Simulation summary

Calculations on CsHgBrICl (P21/m) with SevenNet-0 (machine-learned potential) (remark: doubtful: it relaxed to a cell whose proportions differ from the given one's by over 8%) yield an E_f of -1.14 eV/atom.
With DFT (PBEsol), we obtain for triclinic Cu₄Si₂Te₃Se₃ (P1) an E_f of -0.15 eV/atom.
With PET-OMat-S (machine-learned potential), we obtain for an atomically thin sheet of orthorhombic ScGeSe₃ (Cmc2₁) (1L) (remark: doubtful: it includes the strain energy of another functional's geometry) an E_f of -0.90 eV/atom.
With r2SCAN+D3(BJ), we obtain for an atomically thin sheet of monoclinic In₈TeS₂Se₅ (Pm) (1L) an E_f of -0.60 eV/atom.
With DFT-LDA, we obtain for rhombohedral zinc hexafluorotitanate (R3̄) (remark: doubtful: it includes the strain energy of another functional's geometry) an E_f of -3.17 eV/atom.
Calculations on orthorhombic Ga₂Al₃As₃Sb₂ (Imm2) with r2SCAN+SOC (remark: doubtful: it includes the strain energy of another functional's geometry) yield an E_f of -0.40 eV/atom.
Calculations on Zr6GaBi2 (P-62m) with MS1 yield an E_f of -0.55 eV/atom.
Calculations on tetragonal Hf₄PtPd (P4/mmm) with SCAN yield an E_f of -0.75 eV/atom.
With PET-OMat-S (machine-learned potential), we obtain for monoclinic LaCe₂Sn₃Bi₆ (C2/m) an E_f of -0.49 eV/atom.
Calculations on tetragonal AuHf (P4/nmm) with DFT (PBEsol) yield an E_f of -0.58 eV/atom.
With DFT (PBEsol), we obtain for SnTe2 (Pa-3) an E_f of -0.09 eV/atom.
Calculations on Ta2BP (P63/mmc) with vdW-DF2 (remark: doubtful: it includes the strain energy of another functional's geometry) yield an E_f of -0.70 eV/atom.
Calculations on monoclinic FeMn₂Pd₂Ni₃ (P2/m) with AM05 (remark: not the ground state; doubtful: it includes the strain energy of another functional's geometry) yield an E_f of 0.07 eV/atom.
With DFT (PBEsol), we obtain for tetragonal LaYAu₄ (P4/mmm) an E_f of -0.79 eV/atom.
With PET-OMAD-S (machine-learned potential), we obtain for monoclinic Cd₅HgS₃Se₃ (Cm) an E_f of -0.52 eV/atom.
Calculations on Ba3AsPS8 (P3m1) with rSCAN (remark: doubtful: it includes the strain energy of another functional's geometry) yield an E_f of -1.39 eV/atom.
With PET-OMat-S (machine-learned potential), we obtain for rhombohedral La₇YGe₃Se₅ (R3m) an E_f of -1.61 eV/atom.
Calculations on BaSrNiF6 (P3m1) with r2SCAN meta-GGA yield an E_f of -3.53 eV/atom.
With DFT (PBEsol), we obtain for In2O3 (C2/m) an E_f of -1.59 eV/atom. Measurements on In2O3 (Ia-3) find a formation enthalpy of -221.3 kcal/mol (298 K).
Calculations on orthorhombic Sr₃Al₂Si₂ (Immm) with DFT (PBEsol) yield an E_f of -0.42 eV/atom.
With r2SCAN+rVV10, we obtain for trigonal W₂Mo₂S₃Te₅ (P3m1) an E_f of -0.43 eV/atom.
Calculations on CsHgBrI2 (P21/m) with GAM yield an E_f of -0.98 eV/atom.
Calculations on BaAu2BiSb (P4/nmm) with SOGGA (remark: doubtful: it includes the strain energy of another functional's geometry) yield an E_f of -0.58 eV/atom.
Calculations on cubic Rh₃Sn (Pm3̄m) with DFT (PBEsol) yield an E_f of -0.25 eV/atom.